| crystal | case | theory | mean bond length from W to the ligand's O on N [Å] | average W–O_carbonyl distance [Å] | mean distance from tungsten to its oxo oxygen atoms [Å] | mean W–O(hydroxo) distance [Å] | number of solute–outer water hydrogen bonds with the solute as donor | number of hydrogen bonds donated to the solute by outer-shell water molecules |
|---|---|---|---|---|---|---|---|---|
| aqueous [WO2(C2H4NO2)(OH)2]⁻ | octahedral, singlet, ligand bound by 1 O on N and 1 carbonyl O, protonated at amide N; ligand, in any protonation state: acetohydroxamate | B3LYP-D4/C-PCM with 12 explicit outer waters | 2.175 | 2.281 | 1.760 | 1.948 | 2 | 6 |